DFT results

When Ge at the As position (site 2 of 3) in InAlPAs (Pm, #6) (1 out of 6) is calculated with PBE, the unit-cell parameter a is 5.815 Å, the length of lattice vector b is 4.134 Å, the lattice constant c is 12.42 Å, the mean dopant–neighbour distance over the 4 closest atoms is 2.557 Å and the atomic volume change ΔΩ/Ω_0 is 0.352 %.

When Ga at the Si position in Ta2SiGe (Pmm2, #25) (1 out of 8) is calculated with r2SCAN, the unit-cell parameter a is 3.242 Å, the length of lattice vector b is 4.050 Å, the lattice constant c is 4.980 Å, the mean dopant–neighbour distance over the 12 closest atoms is 2.886 Å and the atomic volume change ΔΩ/Ω_0 is 0.199 %.

When FeBiI (iron bismuth iodide) (Pmn21, #31) is calculated with PBEsol, the unit-cell parameter a is 3.734 Å, the length of lattice vector b is 5.839 Å, the lattice constant c is 6.522 Å, the ρ_calc is 9.150 g/cc, the mean NN distance is 2.615 Å and the smallest interatomic separation is 2.612 Å.

We ran r2SCAN on Zr8Nb4CN11 (P-3m1) and found that its unit-cell parameter a is 6.422 Å and its lattice constant c is 7.841 Å.

When P substituting for Si (site 2 of 3) in 6H-SiC (P63mc) (1 in 24) is calculated with PBE, the unit-cell parameter a is 3.099 Å, the lattice constant c is 15.18 Å, the mean dopant–neighbour distance over the 4 closest atoms is 1.845 Å and the atomic volume change ΔΩ/Ω_0 is -0.444 %.

When Mn at the Li position in rock-salt lithium bromide (12.5% Mn-doped) is calculated with PBE, the unit-cell parameter a is 5.534 Å, the mean dopant–neighbour distance over the 6 closest atoms is 2.774 Å and the atomic volume change ΔΩ/Ω_0 is 1.168 %.

When Nb at the Ti position in HfZrTi2Si8 (hafnium zirconium titanium silicide) (Cm, #8) (1 out of 4) is calculated with r2SCAN, the unit-cell parameter a is 7.199 Å, the length of lattice vector b is 7.230 Å, the lattice constant c is 7.334 Å, the mean dopant–neighbour distance over the 10 closest atoms is 2.702 Å and the atomic volume change ΔΩ/Ω_0 is 0.554 %.

We ran PBE on Ge substituting for As in Al2PAs (R3m) (1 in 7) and found that its unit-cell parameter a is 3.965 Å, its lattice constant c is 19.65 Å, its mean dopant–neighbour distance over the 4 closest atoms is 2.463 Å and its atomic volume change ΔΩ/Ω_0 is 0.382 %.

When Si substituting for Sb in β-AgMgSb (P4/nmm) (1 in 8) is calculated with PBE, the unit-cell parameter a is 4.432 Å, the lattice constant c is 6.825 Å, the mean dopant–neighbour distance over the 9 closest atoms is 2.869 Å and the atomic volume change ΔΩ/Ω_0 is -2.030 %.

We ran PBE on GaAl4PAs4 (R3m) and found that its unit-cell parameter a is 4.021 Å and its lattice constant c is 49.23 Å.

We ran PBE+D3(BJ) on W2MoS4Se2 (Cm, #8) and found that its unit-cell parameter a is 12.45 Å, its length of lattice vector b is 3.198 Å and its lattice constant c is 9.634 Å.

When C at the B position in Fe2AlB2 MAB phase (25% C-doped) is calculated with PBE, the unit-cell parameter a is 2.857 Å, the length of lattice vector b is 11.02 Å, the lattice constant c is 2.881 Å, the mean dopant–neighbour distance over the 2 closest atoms is 1.649 Å and the atomic volume change ΔΩ/Ω_0 is -1.032 %.

When Ti4CN3 (R-3m, #166) is calculated with PBE, the unit-cell parameter a is 3.017 Å and the lattice constant c is 29.60 Å.

We ran PBE on Fe at the Pd position in PdNiGe (palladium nickel germanide) (P4/nmm, #129) (12.5% Fe-doped) and found that its unit-cell parameter a is 3.623 Å, its lattice constant c is 6.289 Å, its mean dopant–neighbour distance over the 13 closest atoms is 2.837 Å and its atomic volume change ΔΩ/Ω_0 is -1.026 %.

We ran PBEsol on S at the P position (next to 6 Mn and 3 Ni) in MnNiP (manganese nickel phosphide) (P-62m, #189) (1 out of 9) and found that its unit-cell parameter a is 5.781 Å, its lattice constant c is 3.404 Å, its mean dopant–neighbour distance over the 9 closest atoms is 2.379 Å and its atomic volume change ΔΩ/Ω_0 is 0.059 %.

When Cu at the Ni position in Zr3Ni3Sb4 (zirconium nickel antimonide) (I-43d, #220) (1 out of 12) is calculated with r2SCAN, the unit-cell parameter a is 9.105 Å, the mean dopant–neighbour distance over the 8 closest atoms is 2.704 Å and the atomic volume change ΔΩ/Ω_0 is 0.408 %.